Computed values

The Si–Cu complex (Si_Hf–Cu_i) in monoclinic hafnium dioxide (charge 0, spin 1/2, about C1 symmetry, nucleus: O with 1 Cu at 2.02 Å and 3 Hf at 2.13 to 2.22 Å, 2.02 Å from the atom with the most spin) was studied in DFT-HSE06, where its ¹⁷O principal hyperfine coupling constant (smallest in magnitude) equals -29.5 MHz, its ¹⁷O HFC principal value A_ii (second largest in magnitude) equals -29.8 MHz, its ¹⁷O principal hyperfine coupling constant (largest in magnitude) equals -56.0 MHz and its core-polarization contribution to the ¹⁷O isotropic hyperfine coupling constant equals 6.73 MHz.
The Hf–Zr complex (Hf_Si–Zr_Si) in low quartz (silicon dioxide) (charge +1, spin 1/2, about C1 symmetry, nucleus: O with 1 Hf at 2.08 Å and 1 Zr at 2.19 Å, with the most spin) was studied in DFT-HSE06, where its ¹⁷O principal hyperfine coupling constant (smallest in magnitude) equals 87.1 MHz, its ¹⁷O HFC principal value A_ii (second largest in magnitude) equals 89.0 MHz, its ¹⁷O principal hyperfine coupling constant (largest in magnitude) equals -298 MHz and its core-polarization contribution to the ¹⁷O isotropic hyperfine coupling constant equals 110 MHz.
Within DFT-HSE06, the C–F complex (C_O–F_O) in alpha-aluminium oxide (charge +1, spin 1, about C1 symmetry, nucleus: O with 4 Al at 1.86 to 1.98 Å, 2.72 Å from the atom with the most spin) (remark: the ground state is unsure) is found to have a ¹⁷O principal hyperfine coupling constant (smallest in magnitude) of -8.67 MHz, a ¹⁷O HFC principal value A_ii (second largest in magnitude) of -8.78 MHz, a ¹⁷O principal hyperfine coupling constant (largest in magnitude) of -18.6 MHz and a core-polarization contribution to the ¹⁷O isotropic hyperfine coupling constant of 2.32 MHz.
The Ga–Y complex (Ga_Hf–Y_Hf) in ordered Hf0.5Zr0.5O2 [Pc] (polar orthorhombic phase, Hf and Zr in alternate (001) planes, charge -1, spin 1/2, about C1 symmetry, nucleus: O with 2 Hf at 2.05 to 2.14 Å and 1 Zr at 2.16 Å, 4.98 Å from the atom with the most spin) was studied in DFT-HSE06 (remark: a lower, rearranged state exists), where its ¹⁷O principal hyperfine coupling constant (smallest in magnitude) equals 0.05 MHz, its ¹⁷O HFC principal value A_ii (second largest in magnitude) equals -0.06 MHz, its ¹⁷O principal hyperfine coupling constant (largest in magnitude) equals -9.79 MHz and its core-polarization contribution to the ¹⁷O isotropic hyperfine coupling constant equals 2.71 MHz.
Within DFT-HSE06, an Os dopant on a Zr site in monoclinic zirconium oxide (charge -1, spin 1/2, about C1 symmetry, nucleus: O with 3 Zr at 2.09 to 2.15 Å, 2.74 Å from the atom with the most spin) is found to have a ¹⁷O principal hyperfine coupling constant (smallest in magnitude) of -23.9 MHz, a ¹⁷O HFC principal value A_ii (second largest in magnitude) of -24.0 MHz, a ¹⁷O principal hyperfine coupling constant (largest in magnitude) of -42.0 MHz and a core-polarization contribution to the ¹⁷O isotropic hyperfine coupling constant of 4.44 MHz.
The La–P complex (La_Hf–P_Si) in hafnium orthosilicate [I41/amd] (charge -1, spin 1/2, about C1 symmetry, nucleus: O with 1 P at 1.68 Å and 2 Hf at 2.11 to 2.18 Å, 1.68 Å from the atom with the most spin) was studied in DFT-HSE06 (remark: this charge is never the stable one), where its ¹⁷O principal hyperfine coupling constant (smallest in magnitude) equals -103 MHz, its ¹⁷O HFC principal value A_ii (second largest in magnitude) equals -105 MHz, its ¹⁷O principal hyperfine coupling constant (largest in magnitude) equals -179 MHz and its core-polarization contribution to the ¹⁷O isotropic hyperfine coupling constant equals 18.8 MHz.
The Sn–vacancy complex (Sn_Ga–v_Ga) in monoclinic gallia (charge 0, spin 1, on the Ga site with 4 O at a mean 1.84 Å and the Ga site with 4 O at a mean 1.84 Å, about C2h symmetry, nucleus: O with 4 Ga at 1.88 to 2.10 Å, 2.77 Å from the atom with the most spin, mean of 4 alike) was studied in DFT-HSE06, where its ¹⁷O principal hyperfine coupling constant (smallest in magnitude) equals 0.33 MHz, its ¹⁷O HFC principal value A_ii (second largest in magnitude) equals 0.34 MHz, its ¹⁷O principal hyperfine coupling constant (largest in magnitude) equals -6.28 MHz and its core-polarization contribution to the ¹⁷O isotropic hyperfine coupling constant equals 1.70 MHz.